Computed values

Within LDA, Cs2 O3 Pb2 (space group R-3m) is found to have a directionally averaged hole effective mass (harmonic mean) of 0.244 m_e, a G<sub>H</sub> of 16.37 GPa, a VRH-averaged elastic modulus E of 40.95 GPa, a single-crystal elastic constant C11 of 69.07 GPa and a single-crystal elastic constant C12 of 20.25 GPa. Within HLE17, CuIn3P2Se2 (space group P-4m2) is found to have a directionally averaged hole effective mass (harmonic mean) of 0.232 m_e. Br1 Ca1 N1 Sr1 (space group P-3m1) was studied in LDA, where its directionally averaged hole effective mass (harmonic mean) equals 3.425 m_e, its G<sub>H</sub> equals 38.27 GPa, its VRH-averaged elastic modulus E equals 95.56 GPa, its single-crystal elastic constant C11 equals 119.7 GPa and its single-crystal elastic constant C12 equals 40.52 GPa. Al2 Ga1 In1 O6 (space group R-3) was studied in TASK (remark: doubtful), where its directionally averaged hole effective mass (harmonic mean) equals 1.916 m_e.